First-principles data

Task: estimate the HSE06 on r2SCAN geometries result for an O atom (bonded to 2 In and 1 Zn; to 2 In, 1 Ga and 1 Zn without the defect; 3.27 Å from the defect) at interstitial H (charge -1; as a hydroxyl; nearest metals Ga at 2.4 Å, Zn at 2.5 Å, Ga at 2.5 Å, Zn at 2.7 Å and Zn at 2.8 Å) in amorphous InGaZnO4 (cooled at 3 K/ps) (remark: such values missed their lab check; a learned potential made the glass; it may ionize in a larger cell; metals trap two of the electrons, and in HSE06 such forms are almost never as stable as charge +1; includes a lasting rearrangement of the glass).
Answer: quadrupole coupling C_Q of ¹⁷O 1.88 MHz